At the HSE06 with spin–orbit coupling level, free holes in BaCaAs2 (barium calcium arsenide) [P-62m] shows a thermoelectric power (TEP) at 600 K with doping of 1e+18 per cubic centimetre of 93 μV/K, a thermoelectric power (TEP) at 600 K with doping of 1e+19 per cubic centimetre of 331 μV/K, a thermoelectric power (TEP) at 600 K with doping of 1e+20 per cubic centimetre of 169 μV/K and a thermoelectric power (TEP) at 600 K with doping of 1e+21 per cubic centimetre of 69 μV/K. According to HSE06 with spin–orbit coupling, n-type carriers in bismuth oxysulfide (Bi2O2S) [P-3m1] has a thermoelectric power (TEP) at 600 K with doping of 1e+18 per cubic centimetre of -609 μV/K, a thermoelectric power (TEP) at 600 K with doping of 1e+19 per cubic centimetre of -416 μV/K, a thermoelectric power (TEP) at 600 K with doping of 1e+20 per cubic centimetre of -257 μV/K and a thermoelectric power (TEP) at 600 K with doping of 1e+21 per cubic centimetre of -120 μV/K. At the r²SCAN with spin–orbit coupling level, holes in Ca2ZrO4 [Pbam] shows a thermoelectric power (TEP) at 600 K with doping of 1e+18 per cubic centimetre of 792 μV/K, a thermoelectric power (TEP) at 600 K with doping of 1e+19 per cubic centimetre of 593 μV/K, a thermoelectric power (TEP) at 600 K with doping of 1e+20 per cubic centimetre of 395 μV/K and a thermoelectric power (TEP) at 600 K with doping of 1e+21 per cubic centimetre of 201 μV/K. According to r²SCAN with spin–orbit coupling, n-type carriers in beta-zinc diphosphide (remark: The undoped crystal's own electrons and holes change the coefficient by 10 μV/K or more up to 10¹⁸ per cm³ at 900 K, and the second set's often at heavier doping and lower temperature too. Those values hang on the gap, and on giving electrons and holes the same relaxation time. r2SCAN usually makes a gap too narrow. HSE06 gives these bands a gap of 1.45 eV) has a thermoelectric power (TEP) at 600 K with doping of 1e+18 per cubic centimetre of -612 μV/K, a thermoelectric power (TEP) at 600 K with doping of 1e+19 per cubic centimetre of -417 μV/K, a thermoelectric power (TEP) at 600 K with doping of 1e+20 per cubic centimetre of -238 μV/K and a thermoelectric power (TEP) at 600 K with doping of 1e+21 per cubic centimetre of -81 μV/K. At the HSE06 with spin–orbit coupling level, n-type carriers in wurtzite beryllium sulfide [P63mc] shows a thermoelectric power (TEP) at 600 K with doping of 1e+18 per cubic centimetre of -536 μV/K, a thermoelectric power (TEP) at 600 K with doping of 1e+19 per cubic centimetre of -340 μV/K, a thermoelectric power (TEP) at 600 K with doping of 1e+20 per cubic centimetre of -162 μV/K and a thermoelectric power (TEP) at 600 K with doping of 1e+21 per cubic centimetre of -111 μV/K. At the HSE06 with spin–orbit coupling level, n-type carriers in Hg2(H4TeO6)(H6TeO6)·2H2O [P-1] shows a thermoelectric power (TEP) at 600 K with doping of 1e+18 per cubic centimetre of -662 μV/K, a thermoelectric power (TEP) at 600 K with doping of 1e+19 per cubic centimetre of -464 μV/K, a thermoelectric power (TEP) at 600 K with doping of 1e+20 per cubic centimetre of -268 μV/K and a thermoelectric power (TEP) at 600 K with doping of 1e+21 per cubic centimetre of -84 μV/K. According to r²SCAN with spin–orbit coupling, holes in C15 Laves phase BaPd2 [Fd-3m] (remark: The undoped crystal's own electrons and holes change the coefficient by 10 μV/K or more up to 10²⁰ per cm³ at 300 K, up to 10²⁰ at 600 K and up to 10²¹ at 900 K, and the second set's often at heavier doping and lower temperature too. Those values, of which some even have their sign reversed, hang on the overlap, and on giving electrons and holes the same relaxation time. HSE06 gives these bands no gap) has a thermoelectric power (TEP) at 600 K with doping of 1e+18 per cubic centimetre of -43 μV/K, a thermoelectric power (TEP) at 600 K with doping of 1e+19 per cubic centimetre of -42 μV/K, a thermoelectric power (TEP) at 600 K with doping of 1e+20 per cubic centimetre of -39 μV/K and a thermoelectric power (TEP) at 600 K with doping of 1e+21 per cubic centimetre of 13 μV/K. At the r²SCAN with spin–orbit coupling level, holes in SmBi [Fm-3m] (remark: The undoped crystal's own electrons and holes change the coefficient by 10 μV/K or more up to 10²¹ per cm³ at 300 K, up to 10²¹ at 600 K and up to 10²¹ at 900 K, and the second set's often at heavier doping and lower temperature too. Those values, of which some even have their sign reversed, hang on the overlap, and on giving electrons and holes the same relaxation time. r2SCAN can close a real gap. In the DFT code and without spin-orbit coupling, HSE06 gives these bands no gap) shows a thermoelectric power (TEP) at 600 K with doping of 1e+18 per cubic centimetre of -17 μV/K, a thermoelectric power (TEP) at 600 K with doping of 1e+19 per cubic centimetre of -17 μV/K, a thermoelectric power (TEP) at 600 K with doping of 1e+20 per cubic centimetre of -16 μV/K and a thermoelectric power (TEP) at 600 K with doping of 1e+21 per cubic centimetre of 6 μV/K. According to r²SCAN with spin–orbit coupling, free holes in NaH2AsO4·H2O [P21/m] (remark: The holes are so heavy that they may hop rather than move in bands, which the calculation assumes) has a thermoelectric power (TEP) at 600 K with doping of 1e+18 per cubic centimetre of 840 μV/K, a thermoelectric power (TEP) at 600 K with doping of 1e+19 per cubic centimetre of 642 μV/K, a thermoelectric power (TEP) at 600 K with doping of 1e+20 per cubic centimetre of 443 μV/K and a thermoelectric power (TEP) at 600 K with doping of 1e+21 per cubic centimetre of 246 μV/K. According to r²SCAN with spin–orbit coupling, n-type carriers in Nb2Ru3Ge2 (niobium ruthenium germanide) [R3m] (remark: The undoped crystal's own electrons and holes change the coefficient by 10 μV/K or more up to 10¹⁸ per cm³ at 300 K, up to 10¹⁹ at 600 K and up to 10²⁰ at 900 K, and the second set's often at heavier doping and lower temperature too. Those values hang on the gap, and on giving electrons and holes the same relaxation time. HSE06 gives these bands a gap of 0.69 eV) has a thermoelectric power (TEP) at 600 K with doping of 1e+18 per cubic centimetre of -130 μV/K, a thermoelectric power (TEP) at 600 K with doping of 1e+19 per cubic centimetre of -242 μV/K, a thermoelectric power (TEP) at 600 K with doping of 1e+20 per cubic centimetre of -160 μV/K and a thermoelectric power (TEP) at 600 K with doping of 1e+21 per cubic centimetre of -43 μV/K. At the HSE06 with spin–orbit coupling level, n-type carriers in Ag3TaS4 (silver tantalum sulfide) [P-43m] shows a thermoelectric power (TEP) at 600 K with doping of 1e+18 per cubic centimetre of -638 μV/K, a thermoelectric power (TEP) at 600 K with doping of 1e+19 per cubic centimetre of -442 μV/K, a thermoelectric power (TEP) at 600 K with doping of 1e+20 per cubic centimetre of -262 μV/K and a thermoelectric power (TEP) at 600 K with doping of 1e+21 per cubic centimetre of -109 μV/K. According to r²SCAN with spin–orbit coupling, n-type carriers in Ba3LaIrO6 (barium lanthanum iridium oxide) [R-3c] has a thermoelectric power (TEP) at 600 K with doping of 1e+18 per cubic centimetre of -640 μV/K, a thermoelectric power (TEP) at 600 K with doping of 1e+19 per cubic centimetre of -442 μV/K, a thermoelectric power (TEP) at 600 K with doping of 1e+20 per cubic centimetre of -247 μV/K and a thermoelectric power (TEP) at 600 K with doping of 1e+21 per cubic centimetre of -78 μV/K. At the HSE06 level, n-type carriers in praseodymium oxyselenide (Pr2O2Se) [P-3m1] shows a thermoelectric power (TEP) at 600 K with doping of 1e+18 per cubic centimetre of -579 μV/K, a thermoelectric power (TEP) at 600 K with doping of 1e+19 per cubic centimetre of -382 μV/K, a thermoelectric power (TEP) at 600 K with doping of 1e+20 per cubic centimetre of -194 μV/K and a thermoelectric power (TEP) at 600 K with doping of 1e+21 per cubic centimetre of -63 μV/K. At the HSE06 with spin–orbit coupling level, holes in Cs2GeF6 [Fm-3m] (remark: The holes are so heavy that they may hop rather than move in bands, which the calculation assumes) shows a thermoelectric power (TEP) at 600 K with doping of 1e+18 per cubic centimetre of 923 μV/K, a thermoelectric power (TEP) at 600 K with doping of 1e+19 per cubic centimetre of 725 μV/K, a thermoelectric power (TEP) at 600 K with doping of 1e+20 per cubic centimetre of 527 μV/K and a thermoelectric power (TEP) at 600 K with doping of 1e+21 per cubic centimetre of 329 μV/K. At the HSE06 with spin–orbit coupling level, free holes in Ge4SeS3 [Pm] shows a thermoelectric power (TEP) at 600 K with doping of 1e+18 per cubic centimetre of 626 μV/K, a thermoelectric power (TEP) at 600 K with doping of 1e+19 per cubic centimetre of 430 μV/K, a thermoelectric power (TEP) at 600 K with doping of 1e+20 per cubic centimetre of 245 μV/K and a thermoelectric power (TEP) at 600 K with doping of 1e+21 per cubic centimetre of 104 μV/K. According to HSE06 with spin–orbit coupling, free holes in Sr2GaGeN [P21/m] has a thermoelectric power (TEP) at 600 K with doping of 1e+18 per cubic centimetre of 428 μV/K, a thermoelectric power (TEP) at 600 K with doping of 1e+19 per cubic centimetre of 323 μV/K, a thermoelectric power (TEP) at 600 K with doping of 1e+20 per cubic centimetre of 150 μV/K and a thermoelectric power (TEP) at 600 K with doping of 1e+21 per cubic centimetre of 33 μV/K. According to r²SCAN with spin–orbit coupling, n-type carriers in Cs2PdC2 (cesium palladium carbide) [P-3m1] has a thermoelectric power (TEP) at 600 K with doping of 1e+18 per cubic centimetre of -661 μV/K, a thermoelectric power (TEP) at 600 K with doping of 1e+19 per cubic centimetre of -464 μV/K, a thermoelectric power (TEP) at 600 K with doping of 1e+20 per cubic centimetre of -278 μV/K and a thermoelectric power (TEP) at 600 K with doping of 1e+21 per cubic centimetre of -114 μV/K. According to r²SCAN with spin–orbit coupling, electrons in LaTaO4 [I41/a] has a thermoelectric power (TEP) at 600 K with doping of 1e+18 per cubic centimetre of -802 μV/K, a thermoelectric power (TEP) at 600 K with doping of 1e+19 per cubic centimetre of -603 μV/K, a thermoelectric power (TEP) at 600 K with doping of 1e+20 per cubic centimetre of -405 μV/K and a thermoelectric power (TEP) at 600 K with doping of 1e+21 per cubic centimetre of -205 μV/K. According to HSE06 with spin–orbit coupling, free holes in MgAu2F8 (magnesium gold fluoride) [P21/c] (remark: The holes are so heavy that they may hop rather than move in bands, which the calculation assumes) has a thermoelectric power (TEP) at 600 K with doping of 1e+18 per cubic centimetre of 842 μV/K, a thermoelectric power (TEP) at 600 K with doping of 1e+19 per cubic centimetre of 644 μV/K, a thermoelectric power (TEP) at 600 K with doping of 1e+20 per cubic centimetre of 445 μV/K and a thermoelectric power (TEP) at 600 K with doping of 1e+21 per cubic centimetre of 246 μV/K. According to r²SCAN with spin–orbit coupling, free holes in Cu3Mg2SbO6 [R-3c] (remark: The undoped crystal's own electrons and holes change the coefficient by 10 μV/K or more up to 10¹⁸ per cm³ at 900 K, and the second set's often at heavier doping and lower temperature too. Those values hang on the gap, and on giving electrons and holes the same relaxation time. r2SCAN usually makes a gap too narrow. HSE06 gives these bands a gap of 2.50 eV) has a thermoelectric power (TEP) at 600 K with doping of 1e+18 per cubic centimetre of 873 μV/K, a thermoelectric power (TEP) at 600 K with doping of 1e+19 per cubic centimetre of 675 μV/K, a thermoelectric power (TEP) at 600 K with doping of 1e+20 per cubic centimetre of 476 μV/K and a thermoelectric power (TEP) at 600 K with doping of 1e+21 per cubic centimetre of 277 μV/K. According to r²SCAN with spin–orbit coupling, free holes in Cs3IO5 [Cmcm] (remark: The holes are so heavy that they may hop rather than move in bands, which the calculation assumes) has a thermoelectric power (TEP) at 600 K with doping of 1e+18 per cubic centimetre of 816 μV/K, a thermoelectric power (TEP) at 600 K with doping of 1e+19 per cubic centimetre of 618 μV/K, a thermoelectric power (TEP) at 600 K with doping of 1e+20 per cubic centimetre of 419 μV/K and a thermoelectric power (TEP) at 600 K with doping of 1e+21 per cubic centimetre of 216 μV/K. At the HSE06 with spin–orbit coupling level, n-type carriers in Zn2In2S5 (zinc indium sulfide) [P63mc] shows a thermoelectric power (TEP) at 600 K with doping of 1e+18 per cubic centimetre of -387 μV/K, a thermoelectric power (TEP) at 600 K with doping of 1e+19 per cubic centimetre of -196 μV/K and a thermoelectric power (TEP) at 600 K with doping of 1e+20 per cubic centimetre of -59 μV/K. According to r²SCAN with spin–orbit coupling, free holes in MgBeSe2 (magnesium beryllium selenide) [I-42d] has a thermoelectric power (TEP) at 600 K with doping of 1e+18 per cubic centimetre of 652 μV/K, a thermoelectric power (TEP) at 600 K with doping of 1e+19 per cubic centimetre of 454 μV/K, a thermoelectric power (TEP) at 600 K with doping of 1e+20 per cubic centimetre of 265 μV/K and a thermoelectric power (TEP) at 600 K with doping of 1e+21 per cubic centimetre of 112 μV/K. At the r²SCAN with spin–orbit coupling level, free holes in Ag3SF [R3] (remark: The undoped crystal's own electrons and holes change the coefficient by 10 μV/K or more up to 10¹⁸ per cm³ at 600 K and up to 10¹⁹ at 900 K, and the second set's often at heavier doping and lower temperature too. Those values, of which some even have their sign reversed, hang on the gap, and on giving electrons and holes the same relaxation time. r2SCAN usually makes a gap too narrow. HSE06 gives these bands a gap of 1.43 eV) shows a thermoelectric power (TEP) at 600 K with doping of 1e+18 per cubic centimetre of 642 μV/K, a thermoelectric power (TEP) at 600 K with doping of 1e+19 per cubic centimetre of 531 μV/K, a thermoelectric power (TEP) at 600 K with doping of 1e+20 per cubic centimetre of 335 μV/K and a thermoelectric power (TEP) at 600 K with doping of 1e+21 per cubic centimetre of 155 μV/K.